Calculations on ordered BaHf0.5Zr0.5N2 in P4mm (300 K) with DFT (r2SCAN) yield a κph ∥ a of 6.1 W/mK, a lattice thermal conductivity along [010] of 6.1 W/mK and a lattice thermal conductivity κl in the c direction of 3.6 W/mK.
Calculations on MgSiF6 in R-3 (300 K) with DFT (r2SCAN) yield a phonon thermal conductivity of 7.8 W/mK, an isotopically pure lattice thermal conductivity of 7.8 W/mK, a κL at 100 nm grain size of 5.9 W/mK, a thermal diffusivity due to phonons of 2.9 mm²/s, a CV per unit volume of 2.71 MJ/(m³ K) and an anharmonic phonon linewidth as a percentage of phonon frequency (weighted by heat capacity) of 1.5.
With r2SCAN+U, we obtain for V2Si2O7 in Fd-3m (300 K) a phonon thermal conductivity of 3.9 W/mK, an isotopically pure lattice thermal conductivity of 4.0 W/mK, a κL at 100 nm grain size of 3.5 W/mK, a thermal diffusivity due to phonons of 1.3 mm²/s, a CV per unit volume of 3.07 MJ/(m³ K) and an anharmonic phonon linewidth as a percentage of phonon frequency (weighted by heat capacity) of 5.6.
With r2SCAN+rVV10, we obtain for ordered Cd0.5Zn0.5Se in Pmn2_1 (300 K) a κph ∥ a of 5.4 W/mK, a lattice thermal conductivity along [010] of 4.1 W/mK and a lattice thermal conductivity κl in the c direction of 4.4 W/mK.
Calculations on Mg3MoN4 in C2/m (300 K) with DFT (r2SCAN) yield a κph ∥ a of 20 W/mK, a lattice thermal conductivity along [010] of 17 W/mK and a lattice thermal conductivity κl in the c direction of 18 W/mK.
With r2SCAN+U, we obtain for In2VO5 in Pna21 (at 300 K) a κph ∥ a of 5.3 W/mK, a lattice thermal conductivity along [010] of 4.1 W/mK and a lattice thermal conductivity κl in the c direction of 5.5 W/mK.
Calculations on BaFe2O4 in Cmc2_1 (600 K) with r2SCAN+U yield a κph ∥ a of 1.4 W/mK, a lattice thermal conductivity along [010] of 1.3 W/mK and a lattice thermal conductivity κl in the c direction of 1.4 W/mK.
With r2SCAN+U, we obtain for MnHf(AsO4)2 in I-4m2 (300 K) a phonon thermal conductivity of 7.1 W/mK, an isotopically pure lattice thermal conductivity of 7.1 W/mK, a κL at 100 nm grain size of 5.0 W/mK, a thermal diffusivity due to phonons of 2.7 mm²/s, a CV per unit volume of 2.60 MJ/(m³ K) and an anharmonic phonon linewidth as a percentage of phonon frequency (weighted by heat capacity) of 1.7.
With r2SCAN+rVV10, we obtain for CsDyS2 in R-3m (300 K) a phonon thermal conductivity of 4.0 W/mK, an isotopically pure lattice thermal conductivity of 4.1 W/mK, a κL at 100 nm grain size of 2.8 W/mK, a thermal diffusivity due to phonons of 2.9 mm²/s, a CV per unit volume of 1.37 MJ/(m³ K) and an anharmonic phonon linewidth as a percentage of phonon frequency (weighted by heat capacity) of 1.7.
Calculations on sarcopside-type Ni3(PO4)2 in P2_1/c (300 K) with r2SCAN+U yield a κph ∥ a of 7.3 W/mK, a lattice thermal conductivity along [010] of 10 W/mK and a lattice thermal conductivity κl in the c direction of 7.9 W/mK.
With DFT (r2SCAN), we obtain for Zn3Se2S in Cc (300 K) a phonon thermal conductivity of 15 W/mK, an isotopically pure lattice thermal conductivity of 15 W/mK, a κL at 100 nm grain size of 5.7 W/mK, a thermal diffusivity due to phonons of 8.2 mm²/s, a CV per unit volume of 1.79 MJ/(m³ K) and an anharmonic phonon linewidth as a percentage of phonon frequency (weighted by heat capacity) of 1.2.
Calculations on MgMnSbO6 in P-31c (600 K) with r2SCAN+U (remark: metallic, and in good metals electrons carry most of the heat; the lattice part leaves out scattering by electrons, so may be too high) yield a phonon thermal conductivity of 2.7 W/mK, an isotopically pure lattice thermal conductivity of 2.7 W/mK, a κL at 100 nm grain size of 2.3 W/mK, a thermal diffusivity due to phonons of 0.76 mm²/s, a CV per unit volume of 3.55 MJ/(m³ K) and an anharmonic phonon linewidth as a percentage of phonon frequency (weighted by heat capacity) of 4.7.
With r2SCAN+U, we obtain for Mg2MnHfO6 in R3 (at 600 K) a κph ∥ a of 4.5 W/mK, a lattice thermal conductivity along [010] of 4.5 W/mK and a lattice thermal conductivity κl in the c direction of 4.4 W/mK.
With r2SCAN+U, we obtain for spinel CoFe2O4 (600 K) a phonon thermal conductivity of 9.8 W/mK, an isotopically pure lattice thermal conductivity of 9.8 W/mK, a κL at 100 nm grain size of 5.7 W/mK, a thermal diffusivity due to phonons of 2.7 mm²/s, a CV per unit volume of 3.58 MJ/(m³ K) and an anharmonic phonon linewidth as a percentage of phonon frequency (weighted by heat capacity) of 3.9.
Calculations on YScO2(O2) in Cm (600 K) with DFT (r2SCAN) yield a κph ∥ a of 6.4 W/mK, a lattice thermal conductivity along [010] of 5.7 W/mK and a lattice thermal conductivity κl in the c direction of 5.2 W/mK.
Calculations on CdZn2Te3 in Cc (300 K) with r2SCAN+rVV10 yield a κph ∥ a of 6.2 W/mK, a lattice thermal conductivity along [010] of 5.5 W/mK and a lattice thermal conductivity κl in the c direction of 5.9 W/mK.
Calculations on Cu2SiSe3 in Cmc2_1 (300 K) with DFT (r2SCAN) yield a phonon thermal conductivity of 4.2 W/mK, an isotopically pure lattice thermal conductivity of 4.3 W/mK, a κL at 100 nm grain size of 1.8 W/mK, a thermal diffusivity due to phonons of 2.3 mm²/s, a CV per unit volume of 1.85 MJ/(m³ K) and an anharmonic phonon linewidth as a percentage of phonon frequency (weighted by heat capacity) of 2.8.
With r2SCAN+U, we obtain for langasite-type Sr3Fe3SbSi2O14 (300 K) a phonon thermal conductivity of 1.3 W/mK, an isotopically pure lattice thermal conductivity of 1.3 W/mK, a κL at 100 nm grain size of 1.2 W/mK, a thermal diffusivity due to phonons of 0.57 mm²/s, a CV per unit volume of 2.25 MJ/(m³ K) and an anharmonic phonon linewidth as a percentage of phonon frequency (weighted by heat capacity) of 4.4.
With DFT (r2SCAN), we obtain for YAgW2O8 in C2/m (600 K) a κph ∥ a of 0.92 W/mK, a lattice thermal conductivity along [010] of 0.92 W/mK and a lattice thermal conductivity κl in the c direction of 1.0 W/mK.
With DFT (r2SCAN), we obtain for Na3VO3S in R3c (at 300 K) a phonon thermal conductivity of 1.2 W/mK, an isotopically pure lattice thermal conductivity of 1.2 W/mK, a κL at 100 nm grain size of 1.1 W/mK, a thermal diffusivity due to phonons of 0.56 mm²/s, a CV per unit volume of 2.15 MJ/(m³ K) and an anharmonic phonon linewidth as a percentage of phonon frequency (weighted by heat capacity) of 6.4.
With r2SCAN+U, we obtain for LiNbO3-type FeScO3 in R3c (at 600 K) a phonon thermal conductivity of 5.8 W/mK, an isotopically pure lattice thermal conductivity of 5.8 W/mK, a κL at 100 nm grain size of 4.5 W/mK, a thermal diffusivity due to phonons of 1.7 mm²/s, a CV per unit volume of 3.54 MJ/(m³ K) and an anharmonic phonon linewidth as a percentage of phonon frequency (weighted by heat capacity) of 4.1.
Calculations on TiAt2 in P-3m1 (300 K) with r2SCAN+rVV10 yield a phonon thermal conductivity of 3.0 W/mK, an isotopically pure lattice thermal conductivity of 3.0 W/mK, a κL at 100 nm grain size of 2.3 W/mK, a thermal diffusivity due to phonons of 2.7 mm²/s, a CV per unit volume of 1.12 MJ/(m³ K) and an anharmonic phonon linewidth as a percentage of phonon frequency (weighted by heat capacity) of 1.0.
With DFT (r2SCAN), we obtain for La2NTeF in I-4m2 (600 K) a phonon thermal conductivity of 1.9 W/mK, an isotopically pure lattice thermal conductivity of 1.9 W/mK, a κL at 100 nm grain size of 1.7 W/mK, a thermal diffusivity due to phonons of 1.1 mm²/s, a CV per unit volume of 1.76 MJ/(m³ K) and an anharmonic phonon linewidth as a percentage of phonon frequency (weighted by heat capacity) of 5.3.
Calculations on Sr(VO)2(PO4)2 in Fdd2 (at 300 K) with r2SCAN+U yield a κph ∥ a of 3.8 W/mK, a lattice thermal conductivity along [010] of 3.6 W/mK and a lattice thermal conductivity κl in the c direction of 5.5 W/mK.
With r2SCAN+U, we obtain for CrSnO(BO3) in Pnma (at 300 K) a phonon thermal conductivity of 9.7 W/mK, an isotopically pure lattice thermal conductivity of 9.9 W/mK, a κL at 100 nm grain size of 4.6 W/mK, a thermal diffusivity due to phonons of 4.2 mm²/s, a CV per unit volume of 2.30 MJ/(m³ K) and an anharmonic phonon linewidth as a percentage of phonon frequency (weighted by heat capacity) of 1.2.
Calculations on CrP2Se6 in R3 (at 600 K) with r2SCAN+rVV10 (remark: metallic, and in good metals electrons carry most of the heat; the lattice part leaves out scattering by electrons, so may be too high) yield a κph ∥ a of 2.2 W/mK, a lattice thermal conductivity along [010] of 2.2 W/mK and a lattice thermal conductivity κl in the c direction of 0.49 W/mK.
Calculations on Sr4RhTaO8 in Cmmm (300 K) with DFT (r2SCAN) yield a κph ∥ a of 3.4 W/mK, a lattice thermal conductivity along [010] of 2.5 W/mK and a lattice thermal conductivity κl in the c direction of 3.3 W/mK.
With r2SCAN+rVV10, we obtain for BaGa2Te2S2 in Cccm (300 K) a κph ∥ a of 2.4 W/mK, a lattice thermal conductivity along [010] of 1.2 W/mK and a lattice thermal conductivity κl in the c direction of 0.96 W/mK.
With r2SCAN+rVV10, we obtain for ordered Sr0.2Ca0.8Se in C2/m (300 K) a κph ∥ a of 8.5 W/mK, a lattice thermal conductivity along [010] of 10 W/mK and a lattice thermal conductivity κl in the c direction of 8.5 W/mK.
With DFT (r2SCAN), we obtain for CuMnHfSe4 in Imma (at 300 K) (remark: metallic, and in good metals electrons carry most of the heat; the lattice part leaves out scattering by electrons, so may be too high) a κph ∥ a of 3.3 W/mK, a lattice thermal conductivity along [010] of 2.6 W/mK and a lattice thermal conductivity κl in the c direction of 2.2 W/mK.
With DFT (r2SCAN), we obtain for Cu3(AsO4)2 in P-1 (600 K) a phonon thermal conductivity of 3.3 W/mK, an isotopically pure lattice thermal conductivity of 3.3 W/mK, a κL at 100 nm grain size of 2.7 W/mK, a thermal diffusivity due to phonons of 1.0 mm²/s, a CV per unit volume of 3.18 MJ/(m³ K) and an anharmonic phonon linewidth as a percentage of phonon frequency (weighted by heat capacity) of 4.4.
With DFT (r2SCAN), we obtain for Y2O(CN2)2 in C2/c (300 K) a phonon thermal conductivity of 4.6 W/mK, an isotopically pure lattice thermal conductivity of 4.6 W/mK, a κL at 100 nm grain size of 3.4 W/mK, a thermal diffusivity due to phonons of 1.9 mm²/s, a CV per unit volume of 2.37 MJ/(m³ K) and an anharmonic phonon linewidth as a percentage of phonon frequency (weighted by heat capacity) of 2.0.